Computed values

compound	space group	functional	result
Rb2CeCu3F12	Cm	DFT-HSE06	largest sphere-integrated Cu moment magnitude 0.82 μB
HgAgBaF6	No. 1	DFT-HSE06	largest sphere-integrated Ag moment magnitude 0.61 μB; largest sphere-integrated F moment magnitude 0.10 μB
scheelite-type UGeO4	-	DFT-HSE06	largest sphere-integrated U moment magnitude 1.71 μB
KLiMnBr6	P312	DFT-HSE06	largest sphere-integrated Mn moment magnitude 3.57 μB
MgAg4F7	No. 12	DFT-HSE06	largest sphere-integrated Ag moment magnitude 0.21 μB
RuTl2KBr6	No. 148	DFT-HSE06	largest sphere-integrated Ru moment magnitude 0.80 μB
FeCuI2Br2	No. 1	DFT-HSE06	largest sphere-integrated Fe moment magnitude 3.86 μB; largest sphere-integrated I moment magnitude 0.12 μB; largest sphere-integrated Br moment magnitude 0.11 μB
Mn2OF3	Imma	DFT-HSE06	largest sphere-integrated Mn moment magnitude 4.10 μB
MnP4O12	No. 15	DFT-HSE06	largest sphere-integrated Mn moment magnitude 2.60 μB
Fe3OF5	No. 1	DFT-HSE06	largest sphere-integrated Fe moment magnitude 3.92 μB; largest sphere-integrated O moment magnitude 0.20 μB
AuNiO2	No. 194	DFT-HSE06	largest sphere-integrated Ni moment magnitude 1.41 μB; largest sphere-integrated Au moment magnitude 0.17 μB
Cu4PtO5	P2/m	DFT-HSE06	largest sphere-integrated Cu moment magnitude 0.69 μB; largest sphere-integrated O moment magnitude 0.14 μB
NiCoCm2O6	R-3	DFT-HSE06	largest site-projected moment magnitude in the curium atomic spheres 6.42 μB; largest sphere-integrated Ni moment magnitude 1.60 μB; largest sphere-integrated Co moment magnitude 1.31 μB
CuMn2V3P6O24	No. 1	DFT-HSE06	largest sphere-integrated Mn moment magnitude 4.34 μB; largest sphere-integrated Cu moment magnitude 0.82 μB; largest sphere-integrated V moment magnitude 0.81 μB
Rb2NiOsO6	P-3m1	DFT-HSE06	largest sphere-integrated Ni moment magnitude 1.61 μB
Rb2HgAuI6	C2/m	DFT-HSE06	largest sphere-integrated Au moment magnitude 0.25 μB